DFT results

We ran r²SCAN+rVV10 on a neutral V(Hf) center (site 3 of 3) in Hf2TaNbC4 in C2/m (supercell size: 32 atoms) and found that its DOS within ~0.4 eV of EF is 0.209 states/eV per atom.